Simulation summary

CuAl (C2/m) by DFT (r2SCAN) -> avg. Bader charge (Cu) -1.13 e, avg. Bader charge (Al) 1.13 e
SbOF3 (Imma) by r2SCAN+rVV10 -> avg. Bader charge (Sb) 3.21 e, avg. Bader charge (O) -1.12 e, avg. Bader charge (F) -0.69 e
Cs3KAu4 (Pmmm) by DFT (r2SCAN) -> avg. Bader charge (Cs) 0.76 e, avg. Bader charge (K) 0.81 e, avg. Bader charge (Au) -0.77 e
Ga1 Ir5 W4 (P4/mmm, no. 123) by DFT (r2SCAN) -> avg. Bader charge (W) 0.94 e, avg. Bader charge (Ir) -0.90 e, avg. Bader charge (Ga) 0.74 e
C2H5Cl5GaP5 (P21/c) by r2SCAN+rVV10 -> avg. Bader charge (Ga) 1.64 e, avg. Bader charge (C) -0.33 e, avg. Bader charge (P) 0.35 e, avg. Bader charge (H) 0.07 e, avg. Bader charge (Cl) -0.61 e
Ba1 Cu1 Ho1 Te3 (Cmcm, no. 63) by r2SCAN+rVV10 -> avg. Bader charge (Ba) 1.41 e, avg. Bader charge (Ho) 1.77 e, avg. Bader charge (Cu) 0.16 e, avg. Bader charge (Te) -1.11 e
Ca4 Cu3 Sb8 (P-4m2, no. 115) by r2SCAN+rVV10 -> avg. Bader charge (Ca) 1.39 e, avg. Bader charge (Cu) -0.20 e, avg. Bader charge (Sb) -0.62 e
Li5 O5 Th1 (C2/m, no. 12) by DFT (r2SCAN) -> avg. Bader charge (Li) 0.90 e, avg. Bader charge (Th) 2.66 e, avg. Bader charge (O) -1.43 e
Ca2 Ga4 Ir3 Ni1 (P-4m2, no. 115) by DFT (r2SCAN) -> avg. Bader charge (Ca) 1.44 e, avg. Bader charge (Ni) -0.24 e, avg. Bader charge (Ir) -1.41 e, avg. Bader charge (Ga) 0.39 e
Al1 K1 Mg1 Sb2 (C2/m, no. 12) by r2SCAN+rVV10 -> avg. Bader charge (K) 0.80 e, avg. Bader charge (Mg) 1.56 e, avg. Bader charge (Al) 1.62 e, avg. Bader charge (Sb) -1.99 e
La3 P1 S2 (Immm, no. 71) by r2SCAN+rVV10 -> avg. Bader charge (La) 1.63 e, avg. Bader charge (P) -1.87 e, avg. Bader charge (S) -1.51 e
Ir1 Mn1 Rh2 (P4/mmm, no. 123) by DFT (r2SCAN) -> avg. Bader charge (Mn) 0.96 e, avg. Bader charge (Rh) -0.22 e, avg. Bader charge (Ir) -0.53 e
Y5In2O (Pnma) by DFT (r2SCAN) -> avg. Bader charge (Y) 1.22 e, avg. Bader charge (In) -2.27 e, avg. Bader charge (O) -1.57 e
RuRh3In4 (P4/mmm) by DFT (r2SCAN) -> avg. Bader charge (Ru) -0.63 e, avg. Bader charge (Rh) -0.68 e, avg. Bader charge (In) 0.67 e
Pd3 Sc1 Si2 (C2/m, no. 12) by DFT (r2SCAN) -> avg. Bader charge (Sc) 1.67 e, avg. Bader charge (Pd) -0.82 e, avg. Bader charge (Si) 0.40 e
Y3Co7Zn2 (R-3m) by DFT (r2SCAN) -> avg. Bader charge (Y) 1.56 e, avg. Bader charge (Co) -0.59 e, avg. Bader charge (Zn) -0.28 e